Calculated properties

We ran r2SCAN meta-GGA on a (11-20)-oriented surface of rhombohedral SnGe<sub>4</sub>Se<sub>4</sub>Te (R3m) (6.0-Å-thick slab) and found that its calculated bandgap energy is 0.95 eV.